DFT results

r2SCAN run on tetragonal Rh3MnHf4 (space group #123) finished: bulk modulus = 187 GPa